First-principles data

Si, Hf interstitial (Hfᵢ), charge +1, spin 3/2, about Td symmetry, nucleus: Si with 4 Si at 2.34 to 2.36 Å, 4.54 Å from the atom with the most spin, mean of 12 alike / DD-PBE0 on HSE06 geometries / site spin magnetisation (Voronoi-cell integration) 0.016 electrons